DFT results

formula & symmetry & system & functional & remark & result \\
\hline
low-density amorphous InGaZnO$_4$ (4.75 g/cm³) & - & O atom (bonded to 1 In, 1 Ga and 1 Zn; 3.98 Å from the defect) at an O vacancy holding one H (charge +1; as H on metal; the missing O was bonded to 2 In, 1 Ga and 1 Zn; nearest metals Ga at 2.0 Å, In at 2.0 Å, In at 2.5 Å, Zn at 2.8 Å and Zn at 3.5 Å) & DFT-r2SCAN & not checked against measurements; a learned potential made the glass; without the cell's charged background, about 0.2 eV higher per unit of positive charge; with the core hole its sign may differ & initial-state oxygen 1s core-electron binding energy minus its mean value in the film without defects 0.45 eV; initial-state oxygen 1s core-electron binding energy minus that of the same atom without the defect 0.00 eV \\
alpha-quartz silica & P3$_2$21 & nearest-neighbor Al$_{\mathrm{Si}}$–Cu$_{\mathrm{i}}$ pair, charge state 0, C1 symmetry & DFT-r2SCAN & - & average distance between the defect Al atom and 2 neighboring O atoms 1.704 Å; net integrated spin magnetization 0 μB \\